crystal	symmetry	theory	result
tetragonal Sc2Ca	P4/nmm, #129	r2SCAN	μ_0M 0.049 T; spin polarisation at the Fermi level -35 %
orthorhombic Ga2Fr2As2O7	Imm2, #44	r2SCAN	arsenic 4p occupation number per atom 1.8; As 4p-band center vs. VBM (occupied states) -3.51 eV; oxygen 2p occupation number per atom 5.0; O 2p-band center vs. VBM (occupied states) -2.59 eV